Simulation summary

Q: What does r2SCAN+D4 give for a sheet of BiSb3Te6 (Pm) (1 layer)?
A: The electron affinity is 4.1 eV.

Task: estimate the PBEsol result for the (101̄0) face of In₆As₃SbP₂ (P31m, no. 157) (12.9 Å thick film).
Answer: electron affinity 4.2 eV

Q: What does PW91 give for the (101̄0) face of w-boron nitride (P6₃mc, no. 186) (11.0 Å thick film)?
A: The electron affinity is 2.6 eV.
Measurements on BN (cubic, F-43m) find an electron affinity of -0.3 eV.

Q: What does HSE06@PBE give for the (112̄0) face of lithium bismuthate (LiBiO₃) (R3̄c, no. 167) (10.9 Å thick film)?
A: The electron affinity is 7.6 eV.

Q: What does PBEsol give for the (112̄0) face of ZnHgCdS₃ (P3m1, no. 156) (8.0 Å thick film)?
A: The electron affinity is 4.4 eV.

Task: estimate the PBE result for the (112̄0) face of AlSc₃N₄ (R3̄m, no. 166) (6.3 Å thick film).
Answer: electron affinity 2.6 eV

Q: What does HSE06@PBE give for the (001) face of lead(II) fluoride (PbF₂) (P4₁2₁2, no. 92) (8.0 Å thick film)?
A: The electron affinity is 1.7 eV.

Q: What does HSE06@PBE give for the (010) face of AlGaLi₂O₄ (C2/m, no. 12) (7.2 Å thick film)?
A: The electron affinity is 2.9 eV.

Q: What does LDA give for the (101̄0) face of 2H-germanium carbide (H-capped slab of thickness 5.6 Å)?
A: The electron affinity is 1.6 eV.

Task: estimate the PBEsol result for the (100) face of SnSi₂Ge₃ (I4̄m2, no. 119) (H-capped slab of thickness 6.1 Å).
Answer: electron affinity 3.5 eV

Q: What does LDA give for the (100) face of ScInO₃ (C2/m, no. 12) (23.0 Å thick film)?
A: The electron affinity is 4.5 eV.

Q: What does PBEsol+D3 give for a sheet of Sn2SSe3 (Cm) (3 layers) (remark: doubtful)?
A: The electron affinity is 5.3 eV.

Task: estimate the LDA result for a sheet of boron arsenide (BAs) (P6₃/mmc, no. 194) (2L).
Answer: electron affinity 5.0 eV

Task: estimate the PBE result for the (111) face of cesium hexaiodostannate double perovskite (20.9 Å thick film).
Answer: electron affinity 5.3 eV

Task: estimate the WC result for the (112̄0) face of Zn₅Se₂Te₃ (R3m, no. 160) (6.4 Å thick film).
Answer: electron affinity 3.4 eV

Q: What does HSE06 give for the (110) face of indium monotelluride (InTe) (C2/m, no. 12) (16.6 Å thick film)?
A: The electron affinity is 4.9 eV.